Task: estimate the r2SCAN+D3(BJ) result for the (001) face of CuSrO$_{4}$ (P-1) (12.2 Å thick film).
Answer: work function 5.1 eV

Task: estimate the PBEsol result for a bromine-for-iodine substitution (Br$_{I}$) in SrHOI (C2/m) (12.5% Br substitution).
Answer: computed maximum bandgap in the neighbourhood of the Fermi energy 3.788 eV and computed gap between the highest occupied and lowest unoccupied levels 3.788 eV

Task: estimate the MACE-MPA-0 (machine-learned potential) result for a niobium-for-chromium substitution (Nb$_{Cr}$) in L12 Pt$_{3}$Cr (sublattice concentration 1/8).
Answer: substitution energy E$_{sub}$ -1.5 eV

Q: What does HSE06 give for the (100) face of GaFrP (Immm) (3.9 Å thick film)?
A: The ionisation energy is 3.9 eV.